Calculated properties

HCHO adsorbed on the Al/Rh-terminated RhAl(110) surface was studied in rev-vdW-DF2 (remark: this method missed its lab check), where its adsorption energy (negative if bound) equals -1.23 eV and its formation energy (against CH4(g), H2O(g) and H2(g)) equals 1.10 eV.
Within PBE0-D3(BJ)/SMD//B3LYP-D4, the reaction in water with H2O and Ge(OH)3(OGeF2(OH)) as reactants and GeF2(OH)2 and Ge(OH)4 as products (undissociated molecules at 1 mol/L in pure water, no explicit solvent) (remark: checked against only a few measurements) is found to have a Gibbs energy of reaction at 25 °C of -7.4 kJ/mol.
Within transition-state theory on rev-vdW-DF2//r2SCAN+rVV10, methylsilane adsorbed on bare (100)-oriented Si surface reconstructed into a p(2×2) pattern of tilted dimers (1.18 nm² cell) (remark: this method missed its lab check on desorption) is found to have a Arrhenius activation energy of molecular desorption (250 °C) of 0.46 eV, a log10 of the rate constant of molecular desorption in s⁻¹ (150 °C) of 10.1, a log10 of the rate constant of molecular desorption in s⁻¹ (250 °C) of 11.2, a log10 of the rate constant of molecular desorption in s⁻¹ (350 °C) of 11.9 and a log10 of the rate constant of molecular desorption in s⁻¹ (450 °C) of 12.4.
Within r²SCAN, a single interstitial W atom in a-Hf41Si11N48 (relaxed from the largest voids, mean over sites) (remark: a learned potential made the glass) is found to have a Bader charge of W (at the easiest hop's saddle) of 0.57 e, a Bader volume of W (at the easiest hop's saddle) of 18.5 Å³, a magnetic moment of W (at the easiest hop's saddle) of 0.0 μB and a distance from W to its nearest atom (at the easiest hop's saddle) of 2.05 Å.
a peroxide-type STH defect (q = +2) in a-InGaZnO (In/Ga/Zn = 1/3/6) (on atoms within a few Å of an O site at the top of the valence band, originally bonded to Zn at 1.93 Å, Zn at 2.02 Å, Zn at 2.03 Å, Zn at 2.13 Å) was studied in HSE06 (remark: a learned potential made the glass; not checked against measurements, and a related check on crystals missed; one site in one model), where its transition level below conduction band (+2/0) equals 1.67 eV and its transition level above valence band (+2/0) equals 0.97 eV.
Within optB88-vdW//rev-vdW-DF2, the elementary step CHNH2* + * → CHNH* + H* on RuAl(100) with Al termination (remark: the same calculation in rev-vdW-DF2 missed its lab check) is found to have an activation barrier from the adsorbed reactant of 0.76 eV.
the gas-phase reaction LaH3 → LaH2 + H was studied in CCSD(T)//PBE0-D3(BJ) (remark: not checked against measurements), where its bond dissociation enthalpy at 298 K equals 289.4 kJ/mol.
Within r²SCAN, a Zn atom (neighbours O at 1.91, 2.01, 2.02 and 2.12 Å; H at 1.79 Å; nearest metal In at 3.04 Å; 1.79 Å from the defect) at interstitial H (charge 0; as H on metal; nearest metals Zn at 1.8 Å, Zn at 1.8 Å, Zn at 3.4 Å, Zn at 3.4 Å and Ga at 3.5 Å) in amorphous InGaZnO4 of low density (5.53 g/cm³) (remark: a learned potential made the glass; the isotropic part lacks core polarization; this form is never the stable one in HSE06) is found to have an isotropic ⁶⁷Zn hyperfine coupling of -47.3 MHz, a principal ⁶⁷Zn hyperfine value (smallest in size) of -29.4 MHz, a principal ⁶⁷Zn hyperfine value (middle in size) of -49.9 MHz and a principal ⁶⁷Zn hyperfine value (largest in size) of -62.4 MHz.
Mo in Im-3m, no. 229 (in shear on (112) along [-1-11], other stresses relaxed) was studied in PBEsol (remark: not checked against measurements), where its engineering shear strain at the peak stress equals 17.5 %.
Within r2SCAN+rVV10, one CH4 molecule in amorphous Si28B24N54C8H10 cell representing SiBCN with 8 at.% H (at one cell's bottleneck, in a ring of 3 Si, 4 B, 1 C and 6 N atoms, centred 1.37 Å from the nearest atom of the undisturbed glass, closest contact H to H 1.90 Å) (remark: not checked against measurements; the glass is a bond-switching model; for the intact gas, which may also react with the glass) is found to have a barrier to permeation (highest point of the easiest path through the glass, relative to the free gas) of 2.78 eV, a barrier to diffusion (highest point of the easiest path through the glass, relative to the lowest site) of 3.24 eV and a zero-point correction to the barrier to permeation of 0.17 eV.
Within PBEsol on r2SCAN+rVV10 geometries, a free-standing α-Al2O3(11-20) slab (corundum, R-3c) with 6 cation layers (indexed on a 4.8 × 4.8 × 13.0 Å cell, bare) (remark: not checked against measurements) is found to have a surface energy (mean of both faces) of 2.2 J/m2, an energy relative to the bulk α (corundum, R-3c) phase of 398.6 meV per cation and a magnitude of the difference between its faces' vacuum levels of 0.00 eV.
SiH2F/IrSi(011), Si-terminated, axes b < a < c was studied in r2SCAN+rVV10//rev-vdW-DF2 (remark: the same calculation in rev-vdW-DF2 missed its lab check; some starts fell apart, so it may be short-lived), where its formation energy (against HF(g), SiH4(g) and H2(g)) equals -2.99 eV.